r²SCAN (CP2K, relaxed, cutoff ry: 1400, force limit: 0.015, mesh: 1) run on Si diffusion at the SiO2/Si(001) interface via the CH2–Si⁴⁺–O path with CH2 replacing one O (model A, around 19, ∠Si–O–Si = 144° and 155°) finished: net energy change on hopping = 0.690 eV
r²SCAN (our DFT code, on a learned potential's structure, coarse mesh) run on Σ5(210) copper grain boundary with oxygen segregated to interstitial site 2 in a 2-fold supercell finished: average segregation energy per defect = -1.13 eV, γGB = 0.36 J m-2
ωB97M-V (PySCF) run on insertion of BF into the H3Si–OH bond finished: insertion barrier relative to separated reactants = 25.50 kJ/mol
the mean of r²SCAN and BEEF-vdW run on oxygen on Zr_ML/Hf(0001) finished: ΔE_ads(O, θ = 1/4 ML) = -5.89 eV, differential O chemisorption energy (1/4 → 1/2 ML) = -5.74 eV, differential Ead of O (θ from 1/2 to 1 ML) = -5.07 eV, Φ(1/4 ML) − Φ(clean) = -0.20 eV, surface-normal vibrational wavenumber of O at 1/4 ML = 426 cm-1, energy change ΔE for reversing the order of the top two layers beneath an oxygen adlayer = -0.053 eV atom⁻¹
CCSD(T) at the basis limit run on insertion of Si(OH)(NH2) into the H3Si–SiH3 bond finished: insertion barrier relative to separated reactants = 112.20 kJ/mol, reaction energy E_rxn = -102.71 kJ/mol
kinetic Monte Carlo on r²SCAN (VASP, runs: 128) run on oxygen on Mo_ML/W(110) exposed to 114 L O2 at 400 K finished: O_ads coverage = 0.77 ML
the mean of r²SCAN and BEEF-vdW run on O/Co(0001) system at an applied strain of +1.5% finished: ΔE_ads(O, θ = 1/4 ML) = -2.66 eV, Φ(1/4 ML) − Φ(clean) = 0.64 eV, energy change ΔE for reversing the order of the top two layers beneath an oxygen adlayer = 0.00 eV atom⁻¹
r2SCAN run on amorphous Ti0.33(Si,Ge)0.67 contact on Si0.5Ge0.5 (sample 4) with P in place of the plane-2 Si atom at site 3 (adjacent to 1 Ti, 3 Ge and 1 Si) finished: extra volume due to the impurity atom = -1.34 Å^3, residual ΔE after dopant removal = 0.0012 eV, magnitude of the residual volume change after removing the dopant = 0.041 Å^3
r2SCAN run on a Σ27(115) grain boundary in Rh with P in hole 1 finished: average segregation energy per defect = -1.77 eV, γGB = -0.1 J m-2, excess volume Vex = 0.677 angstrom
BEEF-vdW (VASP) run on O on Ta(110) exposed to 1.3 L O2 at 350 K finished: Ead of the most recently adsorbed O atoms = -4.74 eV, mean adsorption energy of oxygen = -4.78 eV
CCSD(T) at the basis limit run on insertion of SiF(OH) into the H3Si–GeH3 bond finished: insertion barrier relative to separated reactants = 113.58 kJ/mol, reaction energy E_rxn = -111.60 kJ/mol, singlet–triplet gap of the inserting species = 298.30 kJ/mol
r²SCAN (CP2K, on a learned potential's structure, f shell: True, mesh ang: 28, transmission mesh ang: 130) run on a Σ3(111) grain boundary in Cu with C in hole 1, in a 5-fold cell finished: grain boundary specific resistivity = 0.407 fΩ m²
kinetic Monte Carlo on r²SCAN (VASP) run on O on V(110) exposed to 870 L O2 at 250 K finished: O_ads coverage = 1 ML
ωB97M-V (Psi4) run on the reaction of two HF with F(H3SiO)2Si-OSiH3 finished: ΔE‡ = 0.047 eV
r²SCAN (VASP, unrelaxed) run on B_Si at the a-Ti0.50Si0.50/Si contact (plane 2, site 5, 4 Si neighbours, wide sample 6) finished: segregation energy with respect to a bulk site = -0.63 eV, change in electron Schottky barrier height = 0.153 eV
BEEF-vdW (VASP, free layers: 2, k points: 12, layers: 4) run on O2 interacting with a clean Pt(111) slab finished: Ea for O2 dissociation = 0.04 eV, ΔE for dissociative adsorption of O2 = -1.71 eV, work function before O2 adsorption = 5.86 eV